1. Sc3AlO [Cmmm]: DFT-r2SCAN C_abs/V of a small sphere in water (400–700 nm) 16 μm²/μm³, C_abs/V of a small sphere in water (700–1350 nm) 5.5 μm²/μm³
2. RhZn3 [I4/mmm]: DFT-r2SCAN C_abs/V of a small sphere in water (400–700 nm) 16 μm²/μm³, C_abs/V of a small sphere in water (700–1350 nm) 6.8 μm²/μm³
3. Ti2Rh5Sn [Pbam]: DFT-r2SCAN C_abs/V of a small sphere in water (400–700 nm) 6.5 μm²/μm³, C_abs/V of a small sphere in water (700–1350 nm) 2.6 μm²/μm³
4. TiNi5P [P4/mmm]: DFT-r2SCAN C_abs/V of a small sphere in water (400–700 nm) 11 μm²/μm³, C_abs/V of a small sphere in water (700–1350 nm) 2.8 μm²/μm³
5. Mg4In2Ga [Immm]: DFT-r2SCAN C_abs/V of a small sphere in water (400–700 nm) 6.0 μm²/μm³, C_abs/V of a small sphere in water (700–1350 nm) 1.9 μm²/μm³
6. RhIr2Pt [Pmm2]: DFT-r2SCAN C_abs/V of a small sphere in water (400–700 nm) 7.0 μm²/μm³, C_abs/V of a small sphere in water (700–1350 nm) 1.5 μm²/μm³
7. AgSnTeS4 [Imma]: DFT-r2SCAN C_abs/V of a small sphere in water (400–700 nm) 6.7 μm²/μm³, C_abs/V of a small sphere in water (700–1350 nm) 4.1 μm²/μm³
8. Sr2ThHfP4 [P2/m]: r²SCAN+rVV10 C_abs/V of a small sphere in water (400–700 nm) 13 μm²/μm³, C_abs/V of a small sphere in water (700–1350 nm) 3.3 μm²/μm³